According to LDA, Ta2NbC3(010) (space group Immm) (6.7 Å film) (remark: doubtful: the k-mesh, or the interpolation on it, may be too coarse) has a density of states within about 0.2 eV of the Fermi level of 0.368 states/eV per atom.

At the MACE-MPA-0+D3(BJ) (machine-learned potential) level, LaYAl2O6 (space group P4/mmm) shows an energy of mixing from LaAlO3 and YAlO3 in the Pm-3m structure of 3.234 meV/atom.

According to r2SCAN, Sc substituting for Ta in TaRe (space group Cmmm) (1 in 16) has a density of states within about 0.4 eV of the Fermi level of 0.459 states/eV per atom.

According to RPBE, CaAl2Si2(11-20) (space group P-3m1) (6.2 Å film) has a density of states within about 0.2 eV of the Fermi level of 0.253 states/eV per atom.

According to r2SCAN, In2GaSb3 (space group I-4m2) (remark: doubtful: it includes the strain energy of another functional's geometry) has an energy of formation of -0.21 eV per atom.

According to optB86b-vdW, ordered Si0.5Ge0.375Sn0.125 (space group Pm) (remark: doubtful: it includes the strain energy of another functional's geometry) has an energy of formation of 0.09 eV per atom.

At the HSE06@PBE level, NaLiSe (space group F-43m) shows a computed band gap of 3.36 eV.

According to rev-vdW-DF2, a neutral W antisite on the Te site (W_{Te}) (site 1 of 3) in WMoSeTe3 (space group P3m1) (24-atom cell) has a mean outward shift of the defect site's first shell of neighbours of -0.237 Å and a largest shift of a host atom of 0.254 Å.

At the PBE level, SnSeTe(11-20) (space group P3m1) (8.3 Å film) shows a density of states within about 0.2 eV of the Fermi level of 0.452 states/eV per atom.

At the r²SCAN+rVV10 level, ε-Cu3Sn(100) (space group Pmmn) (8.5 Å film) shows a work function of 4.75 eV.

According to PBEsol, Cd2AsI (space group R3m) (remark: doubtful) has a shear modulus (Hill average) of 6.19 GPa, a Young's modulus (Hill average) of 17.23 GPa, an elastic constant C11 of 55.97 GPa, an elastic constant C12 of 42.15 GPa, an elastic constant C13 of 10.15 GPa and an elastic constant C33 of 29.93 GPa.

According to EAM (force field), CoNiCuPd (space group Pmm2) has a bulk modulus of 144 GPa.